r²SCAN+rVV10 with HSE06 band edges predicts that the gallium phosphide (110)/sodium fluoride (100) heterojunction, fit 2 has a valence band discontinuity ΔE_v (positive if higher in GaP) of 3.55 eV and a conduction band discontinuity ΔE_c (positive if higher in GaP) of -3.07 eV.

r²SCAN+rVV10 with HSE06 band edges gives the platinum diarsenide (100)/Ba₂PdF₆(100) heterojunction a valence band discontinuity ΔE_v (positive if higher in PtAs₂) of 2.72 eV.